A surface O atom (bonded to 3 Zr, and to Hf of the adsorbate; 0.3 Å below the adsorbate-free surface's top heavy atom) beside intact adsorbed HfCp(NMe2)3 on ZrO2(-111) (monoclinic, clean surface) (θ = 0.75 nm⁻²) was studied in r²SCAN on r²SCAN+rVV10 geometries, where its ground-state QTAIM charge of O equals -1.37 e and its Bader charge on core-ionised O, counting the hole's positive charge equals -0.84 e.

the gas-phase dissociative ionization e⁻ + AsCl2(SMe) → AsCl(SMe)⁺ + Cl + 2 e⁻ was studied in ωB97M-V//ωB97X-D3(BJ) (remark: not checked against measurements), where its minimum energy thermochemically required for the reaction at 0 K equals 10.79 eV.

Within transition-state theory on ωB97M-V//PBE0-D3(BJ), the gas-phase reaction InMe2(NHEt) → InMe2(NH2) + C2H4 (remark: not checked against measurements) is found to have a log10(k∞/s⁻¹) at 200 °C of -16.5, a log10(k∞/s⁻¹) at 300 °C of -11.3 and a log10(k∞/s⁻¹) at 400 °C of -7.6.

Within rev-vdW-DF2, Ru(cymene)(tmm) adsorbed on Ru(0001) (cymene: p-cymene, tmm: trimethylenemethane) (remark: this method missed its lab check) is found to have an E_ads (negative if bound) of -1.80 eV and a ΔEf (vs. Ru(s), CH4(g), H2(g)) of 12.57 eV.

Within DD-r²SCAN, Cu on Ge's site in diamond-cubic Ge [Fd-3m] (in its lowest form at each charge) is found to have a lowest principal elastic dipole moment at charge -2 and EF = Ev (positive sign: defect expands the lattice) of -4.7 eV, an intermediate principal value of the elastic dipole tensor (positive = expansive) for charge state -2, Fermi level at the VBM of 1.0 eV and a largest principal value of the elastic dipole tensor in charge state -2 with the Fermi level at the VBM (positive for lattice expansion) of 1.0 eV.

Within r²SCAN+rVV10, WF6 adsorbed on amorphous Al2O3 with 7.2 OH per nm² (1.11 nm² cell) (remark: not checked against measurements; includes a surface proton's move; one patch of a glass that a learned potential made; the slab has a lower form) is found to have a molecular adsorption energy, E(surface + molecule) − E(surface) − E(molecule) of -1.97 eV.

Within transition-state theory on PBE0-D3(BJ), the gas-phase reaction TaF4(OiPr) → TaF4(OH) + propene (remark: not checked against measurements) is found to have a log10(k∞/s⁻¹) at 200 °C of -7.4, a log10(k∞/s⁻¹) at 300 °C of -3.8 and a log10(k∞/s⁻¹) at 400 °C of -1.3.

the gas-phase dissociative ionization e⁻ + ScCl2(OEt) → ScCl(OEt)⁺ + Cl + 2 e⁻ was studied in CCSD(T)//ωB97X-D3(BJ) (remark: not checked against measurements), where its minimum energy thermochemically required for the reaction at 0 K equals 11.61 eV.

Within BEEF-vdW on rev-vdW-DF2 geometries, an ordered monolayer of the carboxylic acid C7H6O2 (R-COOH → RCOO* + ½ H2, R = phenyl) on bare (110)-oriented tungsten surface (remark: not checked against measurements; a small difference, which magnifies errors; at one density or more, a carboxylate has bent over, and binds through its carbon too) is found to have a ΔE per added molecule (3.54 → 4.04 molecules/nm², ΔE < 0 favorable) of -3.9 eV.

Within rev-vdW-DF2, MoH2 adsorbed on the Mo (110) facet is found to have a shortest bond from adsorbate Mo to surface Mo of 2.42 Å, a nearest-neighbour H_ads–Mo_surf distance of 1.88 Å and a d(Mo–H) in the adsorbate of 1.90 Å.

gaseous B(NH2)3 (name: triaminoborane) was studied in ωB97M-V//ωB97X-D3(BJ), where its nitrogen 2p content of the orbital vacated by vertical electron removal equals 100 % and its √⟨r²⟩ of the orbital emptied upon vertical ionization equals 1.6 Å.

Within CCSD(T)//ωB97X-D3(BJ), the gas-phase dissociative ionization e⁻ + BMe2(NMe3) → BMe2 + NMe3⁺ + 2 e⁻ (remark: not checked against measurements) is found to have a minimum energy thermochemically required for the reaction at 0 K of 8.95 eV.

A Zn atom (bonded to 4 O at 1.94 to 2.01 Å) in a-In–Ga–Zn–O with cation ratio In:Ga:Zn = 5:1:3 (defect-free, melt-quenched sample 4) was studied in r²SCAN with semicore states (remark: such values missed their lab check; a learned potential made the glass), where its ⁶⁷Zn quadrupole coupling C_Q (eQV_zz/h) equals 16.2 MHz.

Within HSE, H adatom adjacent to a vacant W site in suspended monolayer 2H-WS2 (remark: not checked against measurements) is found to have a formation energy when neutral (from H2 gas and bcc W) of 6.88 eV.

The reaction Si2H6(g) + H* → SiH3* + SiH4(g) (exchange with a surface group; the molecule's Si atom gives one of its own H atoms to the leaving group, and takes the surface's) at a surface Si atom on H-passivated Si(001)-(2×1) with +1.5% biaxial in-plane strain (periodic surface cell, 2.44 nm²) was studied in transition-state theory on ωB97M-V//r²SCAN+rVV10 with a CCSD(T) cluster correction (remark: not checked against measurements), where its log10(rate/s⁻¹) per free site from the gas at 1 Torr, 400 °C equals -9.7, its log10(rate/s⁻¹) per free site from the gas at 1 Torr, 600 °C equals -6.9, its log10(rate/s⁻¹) per free site from the gas at 1 Torr, 800 °C equals -5.1, its log10(rate/s⁻¹) per free site from the gas at 1 Torr, 1000 °C equals -3.8, its log10 k_ads→TS (k in s⁻¹) at 400 °C equals -2.5 and its log10 k_ads→TS (k in s⁻¹) at 600 °C equals 1.0.

Within r²SCAN+rVV10, Ni_Pd point defect in a free-standing Cairo-pentagonal PdSe2 monolayer (remark: not checked against measurements) is found to have a formation energy when neutral (from fcc Ni and fcc Pd) of 0.28 eV.

A surface C atom (bonded to 3 H, and to Xe of the adsorbate; 2.0 Å above the adsorbate-free surface's top heavy atom) beside reacted XeF2 (split into CH3FXe (with CH3 from the slab, with no bond to the surface) and F (on Si)) on (101) surface of α-cristobalite SiO2 with Si-CH3 groups at a coverage of 4.9 nm⁻² (θ = 0.61 nm⁻²) was studied in r²SCAN+rVV10 (remark: other products may be lower), where its carbon–hydrogen bond length equals 1.08 Å and its substrate–adsorbate bond distance d(C–Xe) equals 2.22 Å.

Within HSE06 on r²SCAN geometries, a metal with a share of the trapped electrons at an O vacancy (charge 0) in low-density non-crystalline InGaZnO4 (mass density 4.75 g/cm³) (remark: such values missed their lab check, which had only other elements; a learned potential made the glass; some sites aren't minima in HSE06; some sites include a lasting rearrangement of the glass) is found to have a ¹¹⁵In C_Q magnitude (mean of 32 In sites) of 273 MHz, a minimum magnitude of the ¹¹⁵In quadrupolar coupling constant C_Q over 32 In sites of 123 MHz, a ¹¹⁵In nuclear quadrupole coupling constant C_Q (absolute value, maximum over 32 indium sites) of 471 MHz, a 1σ scatter of absolute ¹¹⁵In C_Q values over 32 sites occupied by In of 95 MHz, a mean magnitude of the ¹¹⁵In quadrupolar coupling constant C_Q over the 15 sites coordinated by 3 O of 311 MHz and a mean magnitude of the ¹¹⁵In quadrupolar coupling constant C_Q over the 15 sites coordinated by 4 O of 236 MHz.

The initial uptake of AsH3 with no inhibitor on bare Ge(100), with buckled dimers (p(2×2)) versus amorphous SiO2 with 4.1 OH per nm² (precursor at 10 Pa) was studied in transition-state theory on HSE06-D3(BJ)//r²SCAN+rVV10 (no better than guessing on published processes) (remark: r2SCAN+rVV10 missed its lab check on sticking probabilities; first steps on ideal surfaces, not a film's selectivity; one patch of a glass that a learned potential made; the limits are for a further step that takes 1 s or no time; the slab has a lower form; this approach missed its lab check on selectivity; uptake on bare Ge may be too low), where its lower limit on log10 of the uptake rate on the bare Ge surface normalized to that on SiO2 at 400 °C equals 11.9, its lower limit on log10 of the uptake rate on the bare Ge surface normalized to that on SiO2 at 500 °C equals 8.7, its lower limit on log10 of the uptake rate on the bare Ge surface normalized to that on SiO2 at 600 °C equals 6.2, its upper-bound log10 relative uptake rate on clean, unpassivated Ge with respect to SiO2 at 400 °C equals 20.2, its upper-bound log10 relative uptake rate on clean, unpassivated Ge with respect to SiO2 at 500 °C equals 17.7 and its upper-bound log10 relative uptake rate on clean, unpassivated Ge with respect to SiO2 at 600 °C equals 15.8.

EtCp/NiAl(110) (Al/Ni-terminated) (cell cross-section 1.64 nm^2) was studied in optB88-vdW//rev-vdW-DF2 (remark: not checked against measurements; lies above a mixture of thinner and denser layers in rev-vdW-DF2), where its E_form per adsorbate (mean, 3.0 nm⁻², reference states CH4(g), H2(g)) equals 6.67 eV.

Within B2GP-PLYP-D3(BJ)//ωB97X-D3(BJ), the gas-phase dissociative electron attachment e⁻ + SiH2(OSiMe3) → SiH(OSiMe3) + H⁻ (remark: not checked against measurements) is found to have a minimum energy thermochemically required for the reaction at 0 K of 1.92 eV.

Within RPBE-D3//r²SCAN+rVV10, atomic N adsorbed on a free monolayer of MoS2 (θ = 0.72 nm⁻²) (remark: not checked against measurements) is found to have an adsorption energy E_ads (negative = exothermic) of -1.42 eV and an adsorption energy referenced to half a gas-phase N2 molecule of 3.64 eV.

A free-standing 0.67 nm thick (111) film of Ir [Fm-3m] (3 atomic layers) was studied in PBEsol on rescaled r²SCAN geometries, where its N(EF) equals 1.27 states/(eV atom).

Within HSE, bromine replacing nitrogen in β-silicon nitride (2c site, 3-fold coordinated by silicon, average site–Si distance 1.73 Å) is found to have a PL FWHM (300 K, hole capture, initial charge 0) of 0.72 eV.